DFT results

r²SCAN+rVV10 gives triclinic C10H8F3LiN4O (space group P-1) a band gap pressure coefficient of -104 meV/GPa, a calculated bandgap volume deformation potential α_V of 1.39 eV, a calculated direct band gap deformation potential ∂E_g,dir/∂ln V of 1.18 eV and an incompressibility K of 13.4 GPa.